Formula  Symmetry  System  Method  Remark  ε(0)  experiment
SnSi3O8  C2/m  +2% biaxial strain in the (010) plane  DFT (PBEsol)  doubtful  18  -
nitratine (NaNO$_{3}$)  -  -0.75% biaxial strain in the (0001) plane  DFT (PBEsol)  -  6  unstrained NaNO3 (R-3c): static permittivity 5.2 (293 K)